Crystal, Symmetry, Case, Method, Remark, Result, measured
AgScS2, Fd-3m, -, "r²SCAN, of the electrons alone, at long wavelengths", -, refractive index 2.840; birefringence 0.000, -
WLi4O5, "P-1, triclinic", temperature: 300, DFT-r2SCAN, -, lattice thermal conductivity in its best direction at 300 K by the Boltzmann equation in r2SCAN 2.81 W/(m K); mean lattice thermal conductivity with one isotope of each element at 300 K by the Boltzmann equation in r2SCAN 2.34 W/(m K); share of the heat-carrying phonons' scattering that is by four-phonon collisions at 300 K by the Boltzmann equation in r2SCAN 16 %; free path beyond which half of the heat is carried at 300 K by the Boltzmann equation in r2SCAN 15.5 nm, -
OsCs2O4, "I-42d, tetragonal", -, DFT-r2SCAN, -, volume 27 Å³ per atom, -
AgBa2TlTe4, "I-42m, tetragonal", -, DFT-r2SCAN, without LO-TO splitting, highest zone-center phonon frequency 142 cm⁻¹, -
HgK4Cs2S3, "R3m, rhombohedral", -, DFT-HSE06, -, calculated least direct gap 1.88 eV, -
Pd5Ca, "P6/mmm, hexagonal", -, "r²SCAN, for the best-conducting or the mean polarisation", -, energy of the lowest plasmon for the best-conducting or the mean polarisation 7.70 eV, -
defect chalcopyrite ZnGa2Se4, I-4, -, r²SCAN+rVV10, -, calculated least direct gap 2.06 eV, "band gap 2.2 eV (defect chalcopyrite, 298 K, approximate)"
NbKO2, "P-6m2, hexagonal", -, r²SCAN with spin-orbit coupling, -, spin splitting at the valence edge in r2SCAN 0.000 meV; Rashba coefficient of the valence edge in r2SCAN 0.00 eV Å; spin splitting at the conduction edge in r2SCAN 3 meV; valley splitting of the valence edge in r2SCAN 0.000 meV, -
TiHf2CaN4, "R-3m, rhombohedral", "wavelength: 633, thickness: 10", DFT-r2SCAN, -, chroma C* 35; share of sunlight that a flat surface absorbs 50 %; transmittance of daylight through a film 10 nm thick 66 %; width of the hyperbolic range of photon energy 0.60 eV; contrast of the reflectance between polarisations at 633 nm 22 points, -
RhThSi, "P6_3/mmc, hexagonal", -, DFT-r2SCAN, -, density 9.70 g/cm³; energy above competing phases 36 meV/atom; cohesive energy 6.38 eV/atom; states at Fermi level 1.04 per eV per atom, -
Zn3P2F2, "P-3m1, trigonal", -, DFT-r2SCAN, -, formation energy -1.0 eV per atom, -
neodymium bromide, "R-3, rhombohedral", -, r²SCAN+rVV10, -, volume 37 Å³ per atom, -